compound  symmetry  functional  maximum atomic magnetic moment μ$_{max}$ [Bohr magnetons]  saturation magnetic polarisation J$_s$ [T]  absolute spin polarisation at the Fermi level [%]  E(lowest non-FM order) − E(FM) [meV per magnetic atom]
CuLa$_2$I$_2$  R$\bar{3}$m  r²SCAN+D3  0.13  0.06  21  9